Computed values

| Formula | Symmetry | System | Functional | Remark | Result |
|---|---|---|---|---|---|
| B1 scandium monoselenide | - | boron on the selenium site, 1 in 16 | r2SCAN meta-GGA | doubtful | energy of substitution 1.3 eV |
| tetragonal LaBaS2F | P4/nmm | - | PBEsol+D3(BJ) | - | average volume per atom 25 Å3/atom |
| LiInSi2O6 | C2/c | (001) surface, 5.1 Å film | HSE06 hybrid DFT | - | surface energy γ 1.3 J m-2 |
| hexagonal magnesium boron nitride | P63/m | neutral boron antisite on the nitrogen site, 28-atom cell, from the pure elements | HSE06 hybrid DFT | - | formation energy E_f 5.7 eV |
| CaZn4Al2 | I4/mmm | neutral Zn vacancy, 28-atom cell | HSE06 hybrid DFT | - | density of states N(E) averaged over approximately EF ± 0.4 eV 0.296 states/eV per atom |
| monoclinic SnPt2Sb3 | Pm | - | DFT (PBEsol) | - | bulk elastic modulus 112 GPa |
| rhombohedral AlCdSbS(11-20) | R3m | 6.4 Å film | DFT (PBEsol) | - | calculated band gap Eg 1.0 eV |
| Mn2Ge | - | (10-10) thin film, about 14 Å thick, with Ni for the outermost Mn | BEEF-vdW | - | density of states N(E) averaged over approximately EF ± 0.2 eV 0.859 states/eV per atom; spin polarization around the Fermi energy 2.04 %; maximum spin magnetic moment on a single atom 2.719 μ_B |
| tetragonal ZrCu2F8 | I422 | - | r²SCAN+D3(BJ)-ATM | - | net magnetization 0.2 μB per atom |
| rhombohedral CuCo4(10-11) | R-3m | 8.5 Å film | SevenNet-0 (machine-learned potential) | - | surface energy γ 2.3 J m-2 |
| Sn3GeS4Se4 | Pm | sheet, 1 layer | r²SCAN+D3(BJ) | - | formation enthalpy -0.4 eV atom⁻¹ |
| tetragonal CuRhCoMo | I-4m2 | - | r2SCAN meta-GGA | - | polycrystalline transverse sound velocity 3.079 km s⁻¹; elastic-constant Debye temperature TD 440.9 K |
| tetragonal CuPt | I41/amd | neutral platinum vacancy, 32-atom cell | r2SCAN meta-GGA | - | average outward relaxation of the first-neighbor shell around the defect -0.053 Å; maximum host-atom displacement Δr_max 0.086 Å |
| trigonal Sn2In4Au3 | P-3m1 | neutral tin vacancy, 36-atom cell | SOGGA | - | density of states N(E) averaged over approximately EF ± 0.4 eV 0.380 states/eV per atom |
| tetragonal GaIr2W(110) | P4/mmm | 10.0 Å film | HSE06 hybrid DFT | - | calculated band gap Eg 0.0 eV |
| tetragonal RuZr2Ge2(100) | P4/mbm | 6.4 Å film | DFT (PBEsol) | - | electron work function 4.1 eV |